First-principles data

RuB [#109] / r2SCAN / shear modulus 147 GPa / Young's modulus 382 GPa
CsCdAlSe3 [#5] / HSE06 / calculated band gap 2.85 eV